Crystal, Case, Theory, Remark, Result
gas-phase ligand exchange Cu(Me-amd) + AlCl3 → CuCl + Al(Me-amd)Cl2, "Me-amd: N,N'-dimethylacetamidinate", ωB97X-D3(BJ), -, Cu-Cl bond length in the first product (bond formed by the reaction) 2.08 Å; Cu–Cl Mayer bond order in the first product (new bond) 0.94; Hirshfeld partial charge on the Cu atom of the first product 0.42 e; length of the newly formed Al–N bond in the second product 1.90 Å; second-product Mayer bond order for the newly created Al–N bond 1.46; Hirshfeld (stockholder) charge on the second product's Al atom 0.46 e
CuCl + Si2H6 → CuH + SiH3SiH2Cl (gas-phase ligand exchange), -, ωB97X-D3(BJ), -, "first reactant's reacting Cu–Cl bond length 2.08 Å; MBO(Cu–Cl) for the reacting bond in the first reactant 0.94; atomic charge of Cu in the first reactant from Hirshfeld population analysis 0.42 e; Si–H interatomic distance for the bond undergoing reaction in the second reactant 1.49 Å; Si-H Mayer BO (reacting bond, reactant 2) 0.95; Hirshfeld atomic charge of Si at the reaction center in reactant 2 0.2 e"
gaseous CuCl(PF3), name: chloro(trifluorophosphine)copper, ωB97X-D3(BJ), -, Cu-Cl internuclear distance 2.087 Å; Cu-P internuclear distance 2.129 Å; Cl–Cu–P angle 180 degrees
pre-reaction complex of the gas-phase ligand exchange CuCl + Zn(C2H5)2 → Cu(C2H5) + Zn(C2H5)Cl, singlet, ωB97X-D3(BJ), -, Cu-Cl bond length (bond that breaks during the reaction) 2.09 Å; Mayer bond order (MBO) of the Cu–Cl bond cleaved during the reaction 0.94; Zn-C bond length (bond that breaks during the reaction) 2.09 Å; Mayer bond order (MBO) of the Zn–C bond cleaved during the reaction 0.61; distance between the Cu and C atoms that become bonded in the reaction 2.04 Å; Mayer bond order of the Cu–C bond formed in the reaction 0.48
gaseous CuCl⁻, "doublet, anion of: copper monochloride", ωB97X-D3(BJ), -, Cu-Cl internuclear distance 2.215 Å
CuCl + AlH(CH3)2 → CuH + Al(CH3)2Cl (gas-phase ligand exchange), -, ωB97X-D3(BJ), -, "first reactant's reacting Cu–Cl bond length 2.08 Å; MBO(Cu–Cl) for the reacting bond in the first reactant 0.94; atomic charge of Cu in the first reactant from Hirshfeld population analysis 0.42 e; Al–H interatomic distance for the bond undergoing reaction in the second reactant 1.59 Å; Al-H Mayer BO (reacting bond, reactant 2) 0.94; Hirshfeld charge of the aluminum atom in the second reactant 0.55 e"
gaseous CuCl(SMe2), name: chloro(dimethyl sulfide)copper, ωB97X-D3(BJ), -, Cu-Cl internuclear distance 2.097 Å; Cu-S internuclear distance 2.179 Å; Cl–Cu–S angle 178 degrees
gas-phase protolysis Cu(hfac)(vtms) + HCl → Cu(vtms)Cl + Hhfac, "Hhfac: hexafluoroacetylacetone (enol), hfac: hexafluoroacetylacetonate, vtms: vinyltrimethylsilane, SiC5H12", ωB97X-D3(BJ), -, Cu-Cl bond length in the first product (bond formed by the reaction) 2.10 Å; Cu–Cl Mayer bond order in the first product (new bond) 0.94; Hirshfeld partial charge on the Cu atom of the first product 0.36 e; length of the newly formed H–O bond in the second product 0.99 Å; second-product Mayer bond order for the newly created H–O bond 0.88
gas-phase protolysis CuCl + (CH3)2NNH2 → Cu(CH3N(CH3)NH) + HCl, -, ωB97X-D3(BJ), -, "first reactant's reacting Cu–Cl bond length 2.08 Å; MBO(Cu–Cl) for the reacting bond in the first reactant 0.94; atomic charge of Cu in the first reactant from Hirshfeld population analysis 0.42 e; H–N interatomic distance for the bond undergoing reaction in the second reactant 1.01 Å; H-N Mayer BO (reacting bond, reactant 2) 0.99"
the transition state of the gas-phase ligand exchange CuCl + Si2H6 → CuH + SiH3SiH2Cl, singlet path, ωB97X-D3(BJ), -, breaking copper–chlorine bond distance 2.10 Å; Mayer bond order of the breaking Cu–Cl bond 0.81; breaking silicon–hydrogen bond distance 2.62 Å; Mayer bond order of the breaking Si–H bond 0.10; r(Cu–H) for the bond being formed 1.49 Å; Cu–H Mayer bond order (forming bond) 0.81
gaseous CuCl(C2H4), -, PBE0-D3(BJ), -, Cu-L bond length (L bound through Cl) 2.069 Å; Cu-L bond length (L bound through C) 2.012 Å; partial charge on the central Cu from IAO population analysis 0.73 e; q(Cu) of the central atom from Bader analysis 0.59 e
CuCl + Zn(C2H5)2 → Cu(C2H5) + Zn(C2H5)Cl (gas-phase ligand exchange), -, ωB97X-D3(BJ), -, "first reactant's reacting Cu–Cl bond length 2.08 Å; MBO(Cu–Cl) for the reacting bond in the first reactant 0.94; atomic charge of Cu in the first reactant from Hirshfeld population analysis 0.42 e; Zn–C interatomic distance for the bond undergoing reaction in the second reactant 1.96 Å; Zn-C Mayer BO (reacting bond, reactant 2) 0.97; Hirshfeld charge of the zinc atom in the second reactant 0.48 e"
gaseous CuCl(NCMe)⁻, "doublet, anion of: (acetonitrile)chlorocopper", ωB97X-D3(BJ), -, Cu-Cl internuclear distance 2.141 Å; Cu-N internuclear distance 1.840 Å; Cl–Cu–N angle 178 degrees
pre-reaction complex of the gas-phase ligand exchange CuCl + SiH2Cl2 → CuH + SiHCl3, singlet, ωB97X-D3(BJ), -, Cu-Cl bond length (bond that breaks during the reaction) 2.08 Å; Mayer bond order (MBO) of the Cu–Cl bond cleaved during the reaction 0.96; Si-H bond length (bond that breaks during the reaction) 1.47 Å; Mayer bond order (MBO) of the Si–H bond cleaved during the reaction 0.95; distance between the Cu and H atoms that become bonded in the reaction 3.01 Å; Mayer bond order of the Cu–H bond formed in the reaction 0.00
gaseous CuCl(NMe3)⁻, "doublet, anion of: chloro(trimethylamine)copper", ωB97X-D3(BJ), the ion is at best metastable, Cu-Cl internuclear distance 2.287 Å; Cu-N internuclear distance 2.311 Å; Cl–Cu–N angle 98 degrees
reactant complex (RC) of the silylation CuCl(g) + SiH2Cl2(g) → Cu(SiHCl2)(g) + HCl(g), singlet, ωB97X-D3(BJ), -, Cu-Cl bond length (bond that breaks during the reaction) 2.08 Å; Mayer bond order (MBO) of the Cu–Cl bond cleaved during the reaction 0.96; H-Si bond length (bond that breaks during the reaction) 1.47 Å; Mayer bond order (MBO) of the H–Si bond cleaved during the reaction 0.95; distance between the Cu and Si atoms that become bonded in the reaction 2.87 Å; Mayer bond order of the Cu–Si bond formed in the reaction 0.11